| Compound | Symmetry | System | Theory | Remark | Result |
|---|---|---|---|---|---|
| reaction HCN* → CN* + H* on Si-terminated ZrSi2(021) (axes c < a < b) | - | - | harmonic transition-state theory on r²SCAN+rVV10//rev-vdW-DF2 | the same calculation in rev-vdW-DF2 missed its lab check on barriers; the surface itself rearranges | base-10 logarithm of the forward reaction rate constant in s⁻¹ at 200 °C 0.8; base-10 logarithm of the forward reaction rate constant in s⁻¹ at 300 °C 3.1; base-10 logarithm of the forward reaction rate constant in s⁻¹ at 400 °C 4.6; log10 of the reverse reaction rate per site in s⁻¹ at unit coverages and 300 °C -0.3; log10 γ at 300 °C, γ = reaction probability per gas-surface collision 0.0 |
| an O vacancy with 2 N in place of 2 O beside it near the interface of amorphous SiO2 on amorphous InGaZnO4 (model 2) | - | 3.2 Å into the amorphous InGaZnO4 from interface 1 | DFT-HSE06 | one site in one model | net spin magnetic moment in charge state +1 1 Bohr magnetons; highest Hirshfeld atomic spin density, on N, q = +1 0.75 Bohr magnetons |
| gas-phase ion-pair formation e⁻ + InMe2I → InMe2⁺ + I⁻ + e⁻ | - | - | ωB97M-V//ωB97X-D3(BJ) | not checked against measurements | reaction threshold energy from thermochemistry at 0 K 6.03 eV |
| gaseous VO(OMe) | - | name: methoxooxovanadium | ωB97M-V//ωB97X-D3(BJ) | - | vanadium 3d content of the orbital vacated by vertical electron removal 95 %; root-mean-square orbital radius r_rms of the electron removed by vertical ionization 1.0 Å |
| Pt_4 cluster on the clean TiN(100) surface | - | lowest-energy 3D or upright configuration | r²SCAN+rVV10 | - | minimum intra-cluster Pt-Pt bond length 2.55 Å; shortest distance to a surface N atom 1.97 Å; net atomic charge summed over the cluster, Bader method -1.25 e; total Hirshfeld spin moment of the cluster 0.0 Bohr magnetons; adhesion energy relative to the free cluster frozen in its supported geometry (positive = bound) 9.63 eV |
| the gas-phase dissociative electron attachment e⁻ + Rh(allyl) → Rh⁻ + allyl | - | - | ωB97M-V//ωB97X-D3(BJ) | not checked against measurements; an atom's spin-orbit lowering may be too small | reaction threshold energy from thermochemistry at 0 K 2.05 eV |
| atomic B adlayer on Ir(211) | - | slab area 1.09 × 10⁻¹⁴ cm² per cell | RPBE//rev-vdW-DF2 | at best metastable in rev-vdW-DF2; lies above a mixture of thinner and denser layers in rev-vdW-DF2 | mean formation energy per adsorbate at 7.3 per nm², against BH3(g) and H2(g) -1.33 eV |
| polar orthorhombic (Pca21) ZrO2 with Pb on 6.25% of the cation sites and compensating vacancies on 3.12% of the O sites | - | stress-free, one quasi-random Zr30Pb2O62 cell | r²SCAN+rVV10 | - | average Z*_Born(Pb) 3.38 e; average Z*_Born(Zr) 5.38 e; average Z*_Born(O) -2.71 e |
| hydroxylated monoclinic ZrO2(-111), with 4.5 bridging OH per nm² | - | Cl atom (bonded to Si, and to Zr of the surface) of intact adsorbed SiMe3Cl, coverage 0.75 per nm² | r²SCAN on r²SCAN+rVV10 geometries | at best metastable, as a reacted form is lower | ground-state Bader charge of Cl -0.78 e; net Bader charge of the core-ionized chlorine atom, core-hole charge included -0.02 e; change in adsorbate Bader electron population from the ground state to the core-hole state (overestimates electron transfer) 0.09 |
| bare RuAl(110) | - | C atom (in C2H7NSi; bonded to 3 H and N; one of 2 alike) of reacted SiH3(NMe2) (split into C2H7NSi (on Al and Ru) and 2 × H (on Ru)), coverage 1.00 per nm² | RPBE ΔSCF on r²SCAN+rVV10 geometries | not checked against measurements; other products may be lower | core-level C 1s binding-energy shift (relative to C bonded to 3 H and N in gaseous SiH3(NMe2), after adding the adsorbate-free surface's work function) -1.60 eV |
| Pca2₁ HfO2 with 12.5% Nb on cation sites and 6.25% N on anion sites | - | mechanically free, single Hf28Nb4O60N4 SQS, monodomain, long axis as 1, polarization as 3, sign of P taken from the fluorite reference | DFT-PBEsol | not checked against measurements | C11 391 GPa; C22 403 GPa; C33 399 GPa; C23 136 GPa; C13 118 GPa; C12 150 GPa |
| gaseous GaC6H16N in the saturated vapor over solid Ga2(NiPr2)2H4 | - | hypothetical molecular crystal isostructural with its aluminum counterpart, space group C2/c, 2 formula units per primitive cell | PBE0-D4//rev-vdW-DF2 | the same calculation in rev-vdW-DF2 missed its lab check on differences between like compounds; melting and decomposition are ignored; this method overstates metal-organics' vapor pressures, on average over tenfold; a very soft mode may overstate the entropy and pressure | vapor mole fraction y_i at P_sat = 1 Torr 0.0044 |
| bare AlN(10-10) | - | O atom (bonded to H and C, and to Al of the surface) of intact adsorbed MeOH, coverage 1.08 per nm² | HSE06 ΔSCF on r²SCAN+rVV10 geometries | not checked against measurements; at best metastable, as a reacted form is lower | O 1s core-level shift (CLS) with respect to O bonded to H and C in gas-phase MeOH 0.78 eV |
| Pt5P2 | C2/c, no. 15 | relaxed using the r2SCAN functional, b the shortest axis and a the longest | DFT-HSE06 | - | ρλ product (constant mean free path, from the direction-averaged conductivity) 18.9 ×10⁻¹⁶ Ω m² |
| amorphous SiO2 with 4.1 OH per nm² | - | Mo(CO)6 adsorbed, 1.45 nm² cell | r²SCAN+rVV10 | one patch of a glass that a learned potential made; the slab has a lower form | d(O_ads–H_surf), shortest 1.90 Å; q_Bader of the adsorbed molecule 0.00 e |
| cubic BN | - | substitutional fluorine impurity at the nitrogen site | DD-RSH-CAM | - | full width at half maximum of the emission band at 300 K for hole capture at charge +1 0.53 eV |